First-principles data

Formula  Case  Functional  Remark  Nearest-neighbor distance of the O atom, to Ti [angstrom]  Oxygen Bader charge [e]
O_N in the TiN(001)/m-HfO$_{2}$(010)/TiN(001) stack  4.2 Å inside the electrode from interface 2, at a site bonded to 6 Ti, 9.4×10¹³ per cm²  DFT (r2SCAN)  one site in one model  2.18  -1.46
O on N's site in a stack of orthorhombic Hf0.5Zr0.5O2 between TiN(111) electrodes with 5.6 more O per nm²  1.1 Å inside the electrode from interface 1, at a site bonded to 6 Ti, 6.3×10¹³ per cm²  DFT (r2SCAN)  one site in one model  2.12  -1.47
substitutional O_N in the TiN(001)-electrode/a-Al$_{2}$O$_{3}$/TiN(001)-electrode stack  4.2 Å inside the electrode from interface 1, at a site bonded to 6 Ti, 8.6×10¹³ per cm²  DFT (r2SCAN)  one site in one model  2.16  -1.46
O-substituted N site in an a-SiO$_{2}$ stack with TiN(001) electrodes on both sides and 1.7 more O per square nanometre  4.2 Å inside the electrode from interface 2, at a site bonded to 6 Ti, 8.6×10¹³ per cm²  DFT (r2SCAN)  one site in one model  2.16  -1.46